DFT results

Task: estimate the r2SCAN+rVV10 result for a zero-bias junction of FE Hf0.5Zr0.5O2(001) (Pca2_1) with O-terminated IrO2(100) on both sides (10 cation planes thick, ordered alloy, rutile IrO2 strained to fit the film, abrupt single-domain model, polarization counted from cubic fluorite, at the interface that the polarization points toward) (remark: not checked against measurements; the film became distorted at an interface; the film reconstructed here).
Answer: area-normalised count of contacts from film zirconium to electrode oxygen 6.3 per nm², minimum distance between Zr in the film and O in the electrode 2.05 Å, average length of interfacial contacts between Zr atoms of the film and O atoms of the electrode 2.23 Å, area-normalised count of contacts from film hafnium to electrode iridium 6.3 per nm², minimum distance between Hf in the film and Ir in the electrode 2.68 Å and average length of interfacial contacts between Hf atoms of the film and Ir atoms of the electrode 3.23 Å

Q: What does r2SCAN+rVV10 give for a zero-bias junction of FE Hf0.5Zr0.5O2(001) (Pca2_1) with O-terminated RuO2(100) on both sides (8 cation planes thick, ordered alloy, rutile RuO2 strained to fit the film, abrupt single-domain model, polarization counted from cubic fluorite, with 1/2 N added for each outermost cation at its top interface, polarized toward the top interface, at the interface that the polarization points toward) (remark: not checked against measurements; the film reconstructed here)?
A: The area-normalised count of contacts from film zirconium to electrode oxygen is 6.3 per nm², the minimum distance between Zr in the film and O in the electrode is 2.09 Å, the average length of interfacial contacts between Zr atoms of the film and O atoms of the electrode is 2.21 Å, the area-normalised count of contacts from film hafnium to electrode oxygen is 3.8 per nm², the minimum distance between Hf in the film and O in the electrode is 2.10 Å and the average length of interfacial contacts between Hf atoms of the film and O atoms of the electrode is 2.17 Å.